1. BeZn2S3 (Imm2): HSE formation energy -1.03 eV/atom
2. hexagonal Sc₄SnBiN₂ (#187), (112̄0) surface, 8.3 Å slab: LDA work function 3.72 eV
3. trigonal Hf₃CrAl₂C₂ (#156): optB88-vdW density of states within about 0.4 eV of the Fermi level 0.453 states/eV per atom, spin polarisation near the Fermi level 12.87 %, largest spin moment on one atom 1.488 μB
4. trigonal UBi₂O₆ (#164), (112̄0) surface, 5.8 Å slab: HSEsol ionization energy 6.93 eV
5. orthorhombic InGaBSb₃ (#44), (100) surface, 8.3 Å slab: r2SCAN+SOC computed band gap 0.00 eV
6. monoclinic ordered Sr₀.₅Ca₁.₅YO₃ (#8): HSE density of states within about 0.4 eV of the Fermi level 0.166 states/eV per atom, energy of mixing from Ca2YO3 and Sr2YO3 in the P-3m1 structure 11.90 meV/atom
7. monoclinic Al₂TeSSe (#9): WC formation energy -0.76 eV/atom
8. cubic PuCo₂ (#227), point defect Pd_Co, on 1 of 16 sublattice sites: GGA-PBEsol (remark: doubtful) lattice constant a 6.978 Å, mean distance from the doped site to its 6 nearest neighbours 2.534 Å, change in volume per atom 2.473 %
9. monoclinic SnGe₁₁ (#6), point defect P_Ge (site 1 of 11), on 1 of 44 sublattice sites: WC (remark: doubtful: it includes the strain energy of another functional's geometry) substitution energy 0.40 eV
10. tetragonal ordered In₀.₄Ga₀.₄Al₀.₂Sb (#119), (100) surface, 8.9 Å slab: HSE12s computed band gap 1.15 eV
11. Sc2RuZn4 (P4/nmm), Ga substituting for Zn, 1 in 16: r2SCAN+rVV10 density of states within about 0.4 eV of the Fermi level 0.288 states/eV per atom
12. tetragonal La₂Au₃Ga₅ (#115), point defect V_Ga× (site 2 of 4), 30-atom supercell, elemental reference states: WC (remark: doubtful: it includes the strain energy of another functional's geometry) formation energy 1.02 eV
13. MnFe2PdNi2, (110) film, about 7 Å thick, with Co for the outermost Mn: r²SCAN net magnetic moment 1.83 μB/atom
14. monoclinic ordered InGa₀.₅Al₀.₅Se₃ (#15), (001) surface, 10.5 Å slab: LDA ionization energy 6.08 eV
15. monoclinic ordered Cd₀.₈Hg₀.₂O (#12): HSE density of states within about 0.4 eV of the Fermi level 0.146 states/eV per atom
16. KNaHg2Br6 (R-3): HSE volume 36.3 Å³/atom
17. trigonal TiSnPtSe₆ (#149): HISS+SOC computed smallest direct gap 1.324 eV, hole mass (harmonic mean over directions) 0.411 m_e
18. tetragonal ordered Hf₀.₂Zr₀.₈C (#139), (110) surface, 9.3 Å slab: HISS density of states within about 0.2 eV of the Fermi level 0.082 states/eV per atom
19. orthorhombic YHfCu₁₀ (#47): MGGAC density of states within about 0.4 eV of the Fermi level 0.576 states/eV per atom
20. trigonal VMo₂CrN₄ (#156), (112̄0) surface, 5.5 Å slab: GGA-PBEsol density of states within about 0.2 eV of the Fermi level 0.714 states/eV per atom
21. tetragonal Ta₅Mo₂ (#139): EAM (force field) volume 17.3 Å³/atom
22. ScCu9In2 (C2/m), neutral H interstitial, 36-atom cell: r²SCAN density of states within about 0.4 eV of the Fermi level 0.426 states/eV per atom
23. monoclinic ordered Zr₀.₅Ti₀.₅Si₀.₅Ge₀.₅ (#6), point defect V_Si× (next to 2 Ge, 3 Ti and 4 Zr), supercell of 32 atoms: r²SCAN mean outward shift of the defect site's first shell of neighbours -0.020 Å, largest shift of a host atom 0.192 Å
24. CaAuCuGe2 (I-4m2), neutral Au vacancy, 25-atom cell: LDA density of states within about 0.4 eV of the Fermi level 0.383 states/eV per atom
25. cubic CeO (#225), (001) surface, 7.4 Å slab: LDA density of states within about 0.2 eV of the Fermi level 3.199 states/eV per atom
26. trigonal MgPbSnSe₃ (#156), point defect Ga_Sn, on 1 of 4 sublattice sites: LDA (remark: doubtful) net spin moment of the cell 0.003 μB, largest spin moment on one atom 0.000 μB
27. MnNi3 (R-3m), (0001) surface, 4.0 Å film: MEAM (force field) surface energy 1.54 J/m2
28. W, point defect La_W, 12.5% La substitution: GGA-PBEsol density of states within about 0.4 eV of the Fermi level 0.606 states/eV per atom
29. thortveitite (Sc2Si2O7) (C2/m), Mn substituting for Si, 1 in 6: N12 net spin moment of the cell 2.999 μB, largest spin moment on one atom 2.406 μB
30. Cu7In6 (R-3m): r²SCAN density of states within about 0.4 eV of the Fermi level 0.287 states/eV per atom
31. La2InBi5 (Cmmm), Ge substituting for In, 1 in 4: HSE density of states within about 0.4 eV of the Fermi level 0.470 states/eV per atom
32. Ir3Pt (P4/mmm), Pd substituting for Pt, 1 in 8: r2SCAN+rVV10 density of states within about 0.4 eV of the Fermi level 1.002 states/eV per atom